Computed values

CsNOSi [Pca2_1, orthorhombic] by r2SCAN -> K_0 34 GPa
chromium titanium telluride (CrTiTe2) [P-3m1, trigonal] by r2SCAN -> magnetic moment 0.00 μB per atom